According to HSE06 on r²SCAN geometries, β-Ga2O3 (C2/m) with As on 4.17% of the Ga sites (1.6×10²¹ cm⁻³) (periodic array of neutral dopants, site beside 6 O, at the undoped r2SCAN lattice, site symmetry m, no spin-orbit coupling) (remark: not checked against measurements; another form is close in energy, and other methods may prefer it; the conduction band edge is ill-defined) has a shift with doping of the lowest-lying state of the split conduction band minimum (CBM) of -2.444 eV, a spectral weight (split conduction band edge, lowest level) of 19 %, a doping-induced shift of the second-lowest level of the split conduction band edge of 0.359 eV and a spectral weight of the second-lowest level formed by splitting of the conduction band edge E_c of 79 %.
At the TASK level, interstitial H near the Ge(001)/Al2O3 interface (Al2O3 on the lower Ge(001) face, interface 2, 7.0 Å into the Ge, bonded to 2 Ge for q = +1, to 1 Ge for q = -1) (remark: one site in one model; a metastable level in HSE06; the same calculation in HSE06 missed its lab check) shows a defect level (+1/0) above E_V of germanium of 0.50 eV and a defect level (0/-1) above E_V of germanium of 0.11 eV.
According to r²SCAN with semicore states, an In atom (bonded to 6 O at 2.07 to 2.38 Å) in a-In–Ga–Zn–O with cation ratio In:Ga:Zn = 1:2:1 (defect-free, melt-quenched sample 6) (remark: such values missed their lab check, which had only other elements; a learned potential made the glass) has a quadrupole coupling constant C_Q of ¹¹⁵In of -241 MHz.
According to HISS + transition-state theory with a kT/h prefactor, a Si dangling bond (backed by three O) near the interface of SiO2 on Si(001) (model 3) (3.6 Å into the amorphous SiO2 from interface 2, total charge 0, reaction: Si-H + H2O → Si-OH + H2) (remark: one path at one site in one model; an end point may not be fully relaxed; not checked against measurements) has a base-10 logarithm of the zero-point-corrected forward rate in s⁻¹ at 125 °C of -6.7, a base-10 logarithm of the zero-point-corrected forward rate in s⁻¹ at 400 °C of 1.5, a log10 of the ZPE-corrected reverse rate constant in s⁻¹ at 125 °C of -17.3 and a log10 of the ZPE-corrected reverse rate constant in s⁻¹ at 400 °C of -4.7.
According to harmonic transition-state theory on rev-vdW-DF2, the reaction NiCp(NO)* → Ni(NO)* + (Cp)* on Ni/Si-terminated NiSi(111) precovered with 4.3 I per nm² (A = 1.16 nm²) (remark: this method missed its lab check on clean surfaces' barriers; the saddle has no imaginary mode on a rigid slab; the layer rearranges into a higher form than its reference, and a lower one may exist; DFT didn't follow the whole path; the saddle is mainly another motion than the bond's breaking; may be too fast, as any rise to the separated fragments isn't counted; further bonds break past the saddle) has a log10(reaction probability per collision from the gas) at 300 °C, site blocking by the layer ignored of -1.7.
At the BEEF-vdW on rev-vdW-DF2 geometries level, an ordered monolayer of the carboxylic acid C13H26O2 (R-COOH → RCOO* + ½ H2, R = dodecyl) on bare Ti(0001) (4.49 molecules per nm², 1 per cell) (remark: not checked against measurements; r2SCAN+rVV10's magnetism here may be an artefact; a carboxylate has bent over, and binds through its carbon too; without spin, though the layer may be magnetic) shows a ΔE_rxn per molecule (vs uncoated surface + gas, negative if favourable) of -5.03 eV.
According to rev-vdW-DF2, the elementary step SiHCl3* → SiHCl2* + Cl* on the F-precovered (5.1 per nm²) Si-terminated PtSi(011) surface, axes b < a < c (A = 1.58 nm²) (remark: not checked against measurements; the surface itself rearranges; the layer rearranges into a higher form than its reference, and a lower one may exist) has a reaction energy for separately adsorbed reactants and products of 0.16 eV.
At the transition-state theory on PBEsol level, an individual Ti adatom at the Ru(0001) B-step with triangular microfacets (remark: the same calculation in r2SCAN+rVV10 missed its lab check on barriers; the prefactor is assumed, and may be tenfold off) shows a Γ_ex per path for step descent at 25 °C of 15 s⁻¹, a Γ_ex per path for step descent at 100 °C of 2900 s⁻¹, a Γ_ex per path for step descent at 250 °C of 1.2e+06 s⁻¹ and a Γ_ex per path for step descent at 400 °C of 3.4e+07 s⁻¹.
According to PW6B95-D3(BJ)//ωB97X-D3(BJ), the reactant complex of the gas-phase reaction Mo(MeCp)(CO)(NO) + SiH3NHSiH3 → MoH(N(SiH3)2)(MeCp)(CO)(NO) (singlet; second reactant: a molecular model of an imide bridge; surface modeled: silicon nitride) (remark: not checked against measurements) has a ΔH(298 K) relative to separated reactants of -158.7 kJ mol⁻¹.
At the PBEsol at r²SCAN's lattice level, a lithium interstitial defect neighboring a carbon-on-arsenic substitution (Li_i–C_As) in zinc-blende gallium monoarsenide (F-43m) (charge 0, C3v symmetry, local vibrational mode: the 3rd highest of 4, 2-fold degenerate) shows a harmonic vibrational frequency (64-site supercell, single k-point) of 397 cm^-1.
At the r²SCAN level, a Zn atom (bonded to 3 O; to 4 O without the defect; 2.40 Å from the defect) at an O vacancy holding one H (charge +1; as H on metal; the missing O was bonded to 1 In and 2 Zn; nearest metals Zn at 1.8 Å, In at 2.1 Å, Zn at 2.4 Å, Zn at 3.4 Å and Zn at 3.5 Å) in amorphous In-Zn oxide (In:Zn = 1:1) (remark: such values missed their lab check; a learned potential made the glass; the structure isn't a minimum in HSE06) shows a zinc-67 quadrupolar coupling C_Q of 47.2 MHz and a quadrupolar asymmetry of 0.38.
At the r²SCAN+rVV10 level, a C atom (bonded to 2 H, N and C) of intact adsorbed HNEtMe on clean Ir(111) surface (θ = 0.98 nm⁻²) shows a length of the C–H bond of 1.10 Å, a length of the C–N bond of 1.49 Å, a bond distance R(C–C) of 1.51 Å and a height relative to the topmost heavy atom of the surface before adsorption of 3.0 Å.
At the DD-PBE0 + transition-state theory with r²SCAN prefactors level, interstitial H in amorphous In-Ga-Zn oxide (In:Ga:Zn = 1:1:4) (mean over samples) (remark: a learned potential made the glass; the activation energy is too high, to judge by measurements) shows a log10 of the defect diffusion coefficient in cm²/s for charge state +1 at 100 °C of -16.6 and a log10 of the defect diffusion coefficient in cm²/s for charge state +1 at 200 °C of -13.3.
At the DD-RSH-CAM level, interstitial Pt in ZnTe (F-43m) shows a Pt–Te nearest-neighbour bond length for charge +2 of 2.76 Å, a Pt–Zn nearest-neighbour bond length for charge +1 of 2.60 Å, a Pt–Zn nearest-neighbour bond length for charge 0 of 2.52 Å and a Pt–Zn nearest-neighbour bond length for charge -2 of 2.44 Å.
According to PBEsol, Nb randomly substituted for W in wolfram (Im-3m) (25.0 defects per 100 lattice sites) has a typical Nb–Nb nearest-neighbor distance of 2.77 Å, a typical nearest-neighbor distance from Nb to W of 2.74 Å and a typical W–W nearest-neighbor distance of 2.71 Å.
According to DD-PBE0, H interstitial in amorphous In-Ga-Zn-O (In:Ga:Zn = 3:1:1) (168-atom supercell, sample 2) (remark: a learned potential made the glass; the activation energy is too high, to judge by measurements) has a long-range E_m from the lowest-energy site in the +1 charge state of 1.31 eV.
According to r²SCAN on r²SCAN+rVV10 geometries, a C atom (in C8H21N2Si; bonded to 3 H and C; one of 4 alike) of reacted SiH2(NEt2)2 (split into C8H21N2Si (on N and Si) and H (on Si)) on pristine β-Si3N4(0001) (θ = 0.67 nm⁻²) (remark: the surface is metastable, as it has a lower form; other products may be lower) has a ground-state Bader charge of C of 0.08 e, a Bader charge on C in the core-hole state, including the charge of the hole of -1.10 e, an increase in the adsorbate's Bader electron population with the core hole (an overestimate of the charge transfer) of 0.14 and a highest minus lowest initial-state C 1s core-level shift (CLS) among like atoms of 0.40 eV.
At the HSE06 level, substitutional C on an O site with added H near the amorphous HfO2/amorphous InGaZn4O7 interface (in the amorphous InGaZn4O7, 3.7 Å away from interface 1) (remark: one site in one model) shows a total spin moment in charge state +4 of 1 μB and a maximum on-site spin moment from Hirshfeld partitioning, on C, charge state +4 of 0.34 μB.
According to RPBE, an ordered alloy with Cd substituting for 1 of 16 Cu atoms in copper (Fm-3m) (charge-neutral Cu15Cd supercell (Im-3m) under uniaxial tensile stress along [110]) has a tensile Cauchy stress σ at a strain of 1% of 1.04 GPa, a tensile Cauchy stress σ at a strain of 2.5% of 2.19 GPa, a tensile Cauchy stress σ at a strain of 5% of 3.34 GPa, a tensile Cauchy stress σ at a strain of 6.2% of 3.57 GPa, a tensile Cauchy stress σ at a strain of 6.7% of 3.60 GPa and a tensile Cauchy stress σ at a strain of 7.1% of 3.62 GPa.
At the PBEsol with a finer k-mesh on r²SCAN+rVV10 geometries level, a shorted capacitor of polar (Pca21) HfO2 (001) between Mo(110) electrodes (8 cation planes thick, bcc Mo strained to fit the film, abrupt single-domain model, polarization counted from cubic fluorite, with 1/2 O removed for each outermost cation at its top interface, polarized toward the top interface) (remark: the same calculation in HSE06 missed its lab check) shows an electron injection barrier at the electrode from which the polarization points away of 1.51 eV, a conduction-band offset from the electrode Fermi level (P toward the interface) of 0.85 eV, a hole Schottky barrier height with polarization pointing away from the interface of 2.84 eV and a depth of the valence-band maximum below the electrode Fermi level (P toward the interface) of 3.50 eV.
At the r²SCAN+rVV10 level, the reaction H2O(g) + H* → OH* + H2(g) (exchange with a surface group; the molecule's H atom bonds to the surface group's H atom, and the rest of the molecule stays on the surface) at a surface Al atom on (11-20)-oriented AlN surface, otherwise free of adsorbates (simulation cell of area 1.07 nm²) (remark: the saddle may be that of another motion) shows a hydrogen-hydrogen distance at the transition state for the bond the reaction forms of 0.75 Å, a saddle-point distance R(O···H) of the bond broken in the reaction of 3.56 Å and a saddle-point distance R(Al···H) of the bond broken in the reaction of 3.77 Å.
According to r²SCAN+rVV10, the reaction SiCl3* + H* → SiCl2* + HCl(g) (elimination from an adsorbed fragment; the group's Cl leaves with the other site's H) at neighbouring atoms of two dimers in one row (Si-SiCl3 and Si-H) on 2×1-reconstructed Si(001), otherwise H-terminated (surface supercell of 2.36 nm²) (remark: not checked against measurements; a lower path may exist; the path ends above the lowest product, and the step's own rise may be far lower; the path's product lies well above the lowest) has an overall activation energy, largest rise from any state to a later one, with desorption included of 3.47 eV.
According to r²SCAN molecular dynamics, the Si primary knock-on atom (PKA) in disilicon dinitride oxide (in sinoite (c < b < a), an atom bonded to 3 N and 1 O in a 200-atom cell at 0 K, recoiling along [-1 0.3 -0.33], 23° off-bond, 0.6 Å from the O atom 1.5 Å ahead, one 32.6 eV recoil event) has an E_kin of the PKA at 3.76 fs of 21.81 eV, an E_kin of the PKA at 5.33 fs of 13.65 eV, an E_kin of the PKA at 8.01 fs of 8.32 eV, an E_kin of the PKA at 11.59 fs of 6.16 eV, an E_kin of the PKA at 16.57 fs of 4.39 eV and an E_kin of the PKA at 24.46 fs of 2.81 eV.
According to TASK, V_O near the orthorhombic HfO2(100)/amorphous SiO2 interface (o-HfO2, 0.3 Å from interface 1, 2×Hf + 1×Si coordination) (remark: one site in one model; a metastable level in HSE06; includes a wider rearrangement of the stack; the same calculation in HSE06 missed its lab check) has a Fermi energy, from the orthorhombic HfO2 VBM, at which charge states +2 and +1 are equally stable of 4.38 eV and a Fermi energy, from the orthorhombic HfO2 VBM, at which charge states +1 and 0 are equally stable of 2.38 eV.
At the DD-RSH-CAM level, Cd on Ce's site in ceria (CeO2) (Fm-3m) shows an E_ZPL (electron capture, initial charge +1) of 3.49 eV, a relaxation energy for electron capture in charge state +1 of 1.37 eV, a mean phonon energy ħω for electron capture at q = +1 of 98 meV, a Huang–Rhys factor (lower bound) for electron capture in the +1 charge state of 14.1, a classical ΔE_b for nonradiative electron capture at charge +1 of 0.81 eV and a PL band maximum ħω_max for radiative capture of a CBM electron in charge state +1 of 2.11 eV.
According to r²SCAN, vacancy-mediated migration of potassium in titanium disilicide (Fddd) (substituting for Si, as a complex with a vacant Si site, axes ordered a < b < c) (remark: not checked against measurements) has an impurity–vacancy binding energy (positive if attractive) of 1.68 eV.
According to r²SCAN+rVV10, a substrate-free HfO2 film 6 cation layers thick, cut parallel to the (101) plane of the tetragonal P42/nmc crystal (Sm in the cation layer nearest the surface, 2 Sm-for-Hf substitution and 1 missing O per 45 Å² cell, nothing adsorbed, axes of the 3.6 × 3.6 × 5.2 Å cell) (remark: not checked against measurements; the doped film is only metastable) has a mean change on doping in the bond vectors of cation layer 1, counted from the face near the dopants of 0.42 Å, a mean change on doping in the bond vectors of cation layer 2, counted from the face near the dopants of 0.43 Å, a mean change on doping in the bond vectors of cation layer 3, counted from the face near the dopants of 0.11 Å, a mean change on doping in the bond vectors of cation layer 4, counted from the face near the dopants of 0.04 Å, a mean change on doping in the bond vectors of cation layer 5, counted from the face near the dopants of 0.01 Å and a mean change on doping in the bond vectors of cation layer 6, counted from the face near the dopants of 0.01 Å.
According to r²SCAN on HSE06 geometries, Ir on Al's site in alpha-Al2O3 (R-3c) (charge +1, spin 1/2, about C3 symmetry, nucleus: O with 3 Al at 1.88 to 2.07 Å and 1 Ir at 1.99 Å, 1.99 Å from the atom with the most spin, mean of 3 alike) has a ¹⁷O quadrupole coupling constant of -4.08 MHz and a ∫(ρ↑ − ρ↓) dV over the atom's Voronoi cell of 0.034 electrons.
At the r²SCAN level, one additional S atom incorporated in an amorphous MoN matrix (in one cell, at the most stable site, with nearby atoms Mo 2.32, Mo 2.41, Mo 2.53, Mo 2.58, N 2.63, N 2.64 Å away) (remark: a most stable site has a host atom moved to another place, and a lower one may have been missed; a learned potential made the glass) shows a lowest of the three local vibrational mode (LVM) frequencies of S in the frozen host of 248 cm^-1, an intermediate of the three vibrational eigenfrequencies of the S atom in a static host of 339 cm^-1 and a frequency of the highest of three localized S vibrations with the host held fixed of 410 cm^-1.
At the DD-PBE0 on HSE06 geometries level, Al on Hf's site next to N on O's site in HfZrO4 (Pc) (polar orthorhombic phase, Hf and Zr in alternate (001) planes, charge +3, spin 1/2, on the O site with 2 Hf and 1 Zr at a mean 2.11 Å, about C1 symmetry, nucleus: Zr with 7 O at 2.05 to 2.32 Å, 3.11 Å from the atom with the most spin) (remark: the isotropic part is numerically unsure by about 3 MHz; the isotropic part lacks core polarization) shows a ⁹¹Zr Fermi contact term A_iso of -13.8 MHz.
According to HSE06-D3(BJ)//r²SCAN+rVV10, the reaction O-H* + NbCl5 → O-NbCl4* + HCl (first ligand exchange) on (-111) surface of monoclinic HfO2, hydroxylated with 2.3 terminal and 2.3 bridging OH per nm² (simulation cell of area 1.31 nm²) (remark: not checked against measurements; other bonds change too) has an energy change on going from infinitely separated reactants to surface-bound products, before any desorb of -2.56 eV.
According to r²SCAN, an In atom (bonded to 5 O; to 4 O without the defect; 2.92 Å from the defect) at interstitial H (charge -1; as a hydroxyl; nearest metals Ga at 2.3 Å, Zn at 2.4 Å, In at 2.9 Å, Zn at 3.1 Å and In at 3.3 Å) in a-In–Ga–Zn–O with cation ratio In:Ga:Zn = 2:1:2 (remark: such values missed their lab check, which had only other elements; a learned potential made the glass; the structure isn't a minimum in HSE06; metals trap two of the electrons, and in HSE06 such forms are almost never as stable as charge +1; includes a lasting rearrangement of the glass; the sign means little, as η is near 1) has a quadrupole coupling constant C_Q of ¹¹⁵In of -293 MHz and a quadrupolar asymmetry of 0.92.